DFT results

crystal & case & functional & spin moment inside the atomic spheres of the tungsten at 16.19 fs [Bohr magnetons] & spin moment inside the atomic spheres of the tungsten at 31.59 fs [Bohr magnetons] & spin moment inside the atomic spheres of the tungsten at 49.19 fs [Bohr magnetons] & spin moment inside the atomic spheres of the tungsten at 71.19 fs [Bohr magnetons] & spin moment inside the atomic spheres of the tungsten at 95.39 fs [Bohr magnetons] & spin moment inside the atomic spheres of the tungsten at 125.19 fs [Bohr magnetons] \\
\hline
(110)-oriented tungsten with 1.2 × 10¹⁴ hydrogen atoms/cm² added to its bare surface & recoil ejection of W from the surface, kick along the outward normal to the W atom, which has 10 W-W and 1 W-H bonds to the surface and lies 1.10 Å below the highest atom, 0.85 nm² cell at 0 K, one trajectory after a recoil of 11.1 eV & r²SCAN molecular dynamics & 0.00 & 1.51 & 2.22 & 3.33 & 3.90 & 4.17 \\